| crystal | system | functional | remark | reactant adsorption energy (negative if bound) [eV] | ΔE (separated reactants → product) [eV] | reaction energy ΔE at the best site identified (product minus isolated reactants) [eV] |
|---|---|---|---|---|---|---|
| α-quartz SiO₂(101̄0) with 7.6 vicinal silanols per 100 Å² | etch step (*O)2Si(OH)2 + H2O(g) → (*O)Si(OH)3 + *OH (H2O breaking the Si-O back bond; once the site has reacted with 1 H2O), computational cell spanning 1.31 nm² in the surface plane | HSE06-D3(BJ)//r2SCAN+rVV10 | not checked against measurements | -0.65 | 0.03 | -0.31 |